Calculated properties

HSE gives Cu_Ir (site 1 of 3) in La₂TiIr₄Ge₃ (lanthanum titanium iridium germanide) (space group C222) (sublattice concentration 1/12) a density of states within about 0.4 eV of the Fermi level of 0.514 states/eV per atom.

HSE gives ordered Sr₀.₅Ca₀.₅Ga₂ (space group F4̄3m) (remark: doubtful) a density of states within about 0.4 eV of the Fermi level of 0.463 states/eV per atom.

r²SCAN predicts that Ca₂Pt₄GaSi₃ (calcium platinum gallium silicide) (space group P4̄m2) has a density of states within about 0.4 eV of the Fermi level of 0.466 states/eV per atom.

r2SCAN+SOC predicts that Y2BiO2 (space group I4/mmm) has a density of states within about 0.4 eV of the Fermi level of 0.125 states/eV per atom.